Computed values

* Mg2Ge2PSbAs2 [C2]: r2SCAN0 (remark: doubtful: it includes the strain energy of another functional's geometry) mixing enthalpy with respect to C2 Mg2Ge2PAs3 and C2 Mg2Ge2PSb3 8.517 meV per atom